Calculated properties

Formula	Space group	System	Method	Remark	Principal ³¹P hyperfine value (smallest in size) [MHz]	Principal ³¹P hyperfine value (middle in size) [MHz]	Principal ³¹P hyperfine value (largest in size) [MHz]
zinc-blende gallium monophosphide	F-43m, no. 216	point defect Os(Ga), charge 0, spin 1/2, about C3v symmetry, nucleus: P with 1 Os at 2.30 Å and 3 Ga at 2.37 Å, 2.3 Å from the atom with the most spin	HSE06	the isotropic part lacks core polarization	72.9	72.9	161